When an O atom (bonded to 1 H at 0.99 Å and 3 Hf at 2.27 to 2.29 Å; bonded to the added H; 5.0 Å into the amorphous HfO2 from the interface) at interstitial H (charge +1; 5.4 Å into the amorphous HfO2 from the interface) in a stack of a-HfO2 on monolayer MoS2 is calculated with PBEsol ΔSCF on HSE06+D3(BJ) geometries (remark: atoms' shifts narrowly missed their lab check; one small model of the interface), the XPS binding-energy shift of O 1s from the same atom's defect-free value is 1.96 eV, the initial-state O 1s binding energy shift relative to the same atom in the defect-free structure is 1.32 eV and the O 1s chemical shift due to final-state effects, relative to the same atom in the defect-free system is 0.64 eV.

When a slab model of the tetragonal Hf0.5Zr0.5O2 (112) surface (P42/nmc, free-standing, 8 cation layers) (indexed on a 3.6 × 3.6 × 5.2 Å cell, Hf and Zr in alternate planes, with 3 HCl taken up on each face per 37 Å² cell) is calculated with r²SCAN+rVV10 (remark: not checked against measurements; it may have no barrier to the lower form; sensitive to the arrangement of H; only metastable), the cation interlayer distance d_1,2, counted from the higher-vacuum-level face is 1.762 Å, the cation interlayer distance d_2,3, counted from the higher-vacuum-level face is 1.820 Å, the cation interlayer distance d_3,4, counted from the higher-vacuum-level face is 1.817 Å, the cation interlayer distance d_4,5, counted from the higher-vacuum-level face is 1.823 Å, the cation interlayer distance d_5,6, counted from the higher-vacuum-level face is 1.794 Å and the cation interlayer distance d_6,7, counted from the higher-vacuum-level face is 1.903 Å.

When the band of the twist of CH2 bonded to two C (mixed with the wag of CH2 bonded to C and Ir; the higher in wavenumber of 2 such; one mode per cell) at the reacting site after the step Ru(EtCp)2 → C14H17Ru* + H* (Ru(EtCp)2 dissociates at a C-H bond of an ethyl's CH3) on clean Ir(111) (1.0 nm² cell) is calculated with r²SCAN+rVV10 (remark: not checked against measurements; the product may have lower forms), the IR intensity per cell from the dynamic dipole normal to the surface is 0.9 km/mol.

When the reaction O-Co(C5H5)* + H2O2 → O-Co(OOH)* + CpH (co-reactant's ligand exchange; following O-H* + CoCp2 → O-Co(C5H5)* + CpH; the grafted Co is bonded to one O and one OH of the surface) on α-cristobalite SiO2(101) terminated by 4.9 non-geminal single silanol groups per nm² (1.63 nm² cell) is calculated with transition-state theory on HSE06-D3(BJ)//r²SCAN+rVV10 (remark: r2SCAN+rVV10 missed its lab check on barriers; a lower path may exist; a spin crossing wasn't calculated; the products lie above the transition state; the reference surface isn't in its lowest form; the reference surface relaxed to a lower form; the surface rearranged as it relaxed), the log10 of the number of barrier crossings per second per free site from the gas at 1 Torr, 100 °C is 0.4, the log10 of the number of barrier crossings per second per free site from the gas at 1 Torr, 200 °C is 0.6, the log10 of the number of barrier crossings per second per free site from the gas at 1 Torr, 300 °C is 0.7, the log10 of the number of barrier crossings per second per free site from the gas at 1 Torr, 400 °C is 0.8, the common logarithm of the rate constant in s⁻¹ for the adsorbed reactant to cross the barrier at 100 °C is 7.3 and the common logarithm of the rate constant in s⁻¹ for the adsorbed reactant to cross the barrier at 200 °C is 8.6.

We ran DD-r²SCAN on Sc on Ga's site next to interstitial N in wurtzite GaN [P63mc] (net spin 2 μB at charge +1 and 1 μB at charge 0) (remark: such values missed their lab check) and found that its emission FWHM at 0 K for electron capture in charge state +1 is 0.51 eV and its emission bandwidth at 0 K for hole capture by a center of charge 0 is 0.47 eV.

When a surface O atom (bonded to H and Al, and to In of the adsorbate; 0.5 Å below the adsorbate-free surface's top heavy atom) beside the adsorbed product of the step O-H* + InMe3 → O-InMe2* + CH4 on amorphous Al2O3 with 7.2 OH groups/nm² (coverage 0.90 per nm²) is calculated with HSE06 ΔSCF on r²SCAN+rVV10 geometries (remark: its lab check passed, but had no case like this; one small patch, and a learned potential made the glass; the surface is metastable, as it has a lower form; the product may have lower forms), the O 1s BE (vs. E_vac of the adsorbate-free surface, one-point calibration to experiment) is 537.24 eV and the ΔEB(O 1s) relative to the substrate line is 1.25 eV.

We ran DFT (r2SCAN) on Si_i in inverse spinel SnZn2O4 [P4122, tetragonal] (remark: the guest may have taken a host atom's site) and found that its nearest-neighbour Si–O distance, charge state +4 is 1.79 Å.

We ran DFT-PBEsol on Si self-diffusion along the Σ5 (310)[001] symmetric tilt grain boundary in diamond-cubic Si (charge 0) (remark: not checked against measurements) and found that its activation energy Q for diffusion parallel to [001], incl. any defect formation is 2.86 eV and its activation energy Q for diffusion parallel to [1-30], incl. any defect formation is 2.56 eV.

We ran r²SCAN with HSE06 band edges on a vanadium-on-Y substitution in trigonal YOF (remark: less sure for a partly filled d or f shell; the host's gap may be too narrow; this method missed its lab check) and found that its charge-state transition level (+/2+) referenced to the VBM is 2.47 eV, its charge-state transition level (+/2+) under the CBM is 4.17 eV, its charge-state transition level (0/+) referenced to the VBM is 3.18 eV, its charge-state transition level (0/+) under the CBM is 3.46 eV, its charge-state transition level (-/0) referenced to the VBM is 4.86 eV and its charge-state transition level (-/0) under the CBM is 1.78 eV.

We ran r²SCAN with half a core hole on an O atom (neighbours Ga at 1.81 Å (which has 4 O), In at 2.09 Å (5 O), Zn at 2.18 Å (5 O), In at 2.41 Å (5 O)) in low-density amorphous InGaZnO4 (4.75 g/cm³) (defect-free, quenched sample 8, 1 eV broadening, energy scale calibrated to ZnO's measured peak) (remark: such values missed their lab check; a learned potential made the glass) and found that its oxygen K-edge photoabsorption onset (defined by σ reaching 0.25 Mb) is 531.89 eV, its centroid energy of the O K-edge absorption spectrum between 528 and 548 eV is 538.80 eV, its energy position of peak 1 of 3 in the O K-edge X-ray absorption near-edge structure is 534.8 eV, its hν at the 2nd of 3 O K-edge absorption maxima is 538.4 eV and its oxygen K-edge NEXAFS peak position (3rd peak out of 3) is 540.3 eV.

We ran DFT (r2SCAN) on an extra Au atom in amorphous Ta4N (relaxed from the largest voids, mean over sites) (remark: a learned potential made the glass) and found that its atoms-in-molecules (AIM) charge on Au at the saddle of the easiest diffusion jump is -1.47 e, its volume of the Bader basin of Au at the easiest hop's saddle is 23.2 Å3, its magnetic moment of Au at the easiest hop's saddle is 0 μ_B and its nearest-neighbor distance of Au at the saddle point of the lowest-barrier hop is 2.60 Å.

When the gas-phase reaction ReCp(CO)2(NCMe) → ReCp(CO)(NCMe) + CO (NCMe: acetonitrile) is calculated with a collision-limit estimate on CCSD(T)//PBE0-D3(BJ) (remark: not checked against measurements; a ground state's spin is unsure), the log₁₀ of the upper-bound high-pressure-limit rate coefficient in s⁻¹ at 400 °C is -2.3.